Pb8Se3TeS4 [Pm] by hybrid DFT (HSE06) → calculated band gap 0.8 eV
monoclinic Cd3AsI3 [Pm], Cd-site Al (Al_{Cd}) (site 3 of 3), 1 out of 12 by hybrid DFT (HSE06) → calculated maximum bandgap in the neighbourhood of the Fermi energy 1.808 eV, calculated energy of the lowest unoccupied state relative to the highest occupied state 0.000 eV
hexagonal Mg3Ir2CuIn3 (10-10) [P-62m], film 6.6 angstroms in thickness by DFT (r2SCAN) → electronic density of states near the Fermi level (within about 0.2 eV) 0.414 states/eV per atom
tetragonal Ti2NbCN2 (110) [I4/mmm], film 8.6 angstroms in thickness by r²SCAN-L → vacuum work function 3.1 eV
cubic perovskite strontium metasilicate by DFT (LDA) → calculated maximum bandgap in the neighbourhood of the Fermi energy 2.863 eV, calculated energy of the lowest unoccupied state relative to the highest occupied state 2.863 eV
tetragonal copper cadmium germanium sulfide (100) [I-42m], film 10.9 angstroms in thickness by SG4 → ionization potential (IP) 5.7 eV
orthorhombic MgCuPI [Pmm2], neutral Cu antisite on the P site (Cu_{P}), supercell size: 32 atoms by DFT (PBEsol) → electronic density of states near the Fermi level (within about 0.4 eV) 0.377 states/eV per atom
tetragonal Ta5Cu4Ge4 [I4/m] by PET-OMat-S (machine-learned potential) → min. optical phonon freq. at Γ (imag. as negative) 79.93 cm-1